Calculated properties

[r2SCAN meta-GGA] NiPb₃Zr₅ (P6₃/mcm): volumetric mass density = 9.63 g/cc, E_compound − E_competing phases = -10 meV atom⁻¹, E_coh per atom = 5.04 eV per atom, DOS at EF = 0.84 per eV per atom
[r2SCAN, for the best-conducting or the mean polarisation] Ca₂Po₅Te (P4/mmm): energy of the first plasmon for the polarisation of highest conductivity or averaged over polarisations = 3.01 eV
[r2SCAN meta-GGA] MgO₄Rb₄Zn (I222): total magnetic moment per atom = 0.0 μ_B/atom
[r2SCAN+rVV10] As₂Cs₂GaNa (Ibam): total magnetic moment per atom = 0.0 μ_B/atom
[r2SCAN+rVV10] AgF₆Hg₂Sb (R3̄): enthalpy of formation = -1.8 eV per atom
[rev-vdW-DF2] GeCl2 (P21/c): total magnetic moment per atom = 0.0 μ_B/atom
[DFT (PBEsol)] IrLiLu₂ (Fm3̄m): total magnetic moment per atom = 0.0 μ_B/atom
[G0W0@r2SCAN] Fe₂PSc (Fm3̄m), start: r²SCAN: lowest direct r2SCAN+G0W0 bandgap = 0.92 eV, G₀W₀/r²SCAN gap difference Eg(direct) − Eg(fundamental) = 0.04 eV